Nb₆SiC₃ (P2₁/m) by r²SCAN → volume 14 Å³ per atom
MgNiAl₃ (P4/mmm) by r²SCAN → density 3.57 g/cm³, energy above competing phases 81 meV/atom, cohesive energy 3.68 eV/atom, states at Fermi level 0.38 per eV per atom
NaCaBO₃ (Pc) by r²SCAN → density 2.82 g/cm³, energy above competing phases -18 meV/atom, cohesive energy 5.76 eV/atom
Y₂MgGe₂ (P4/mbm) by r²SCAN → shear modulus 62 GPa, Young's modulus 147 GPa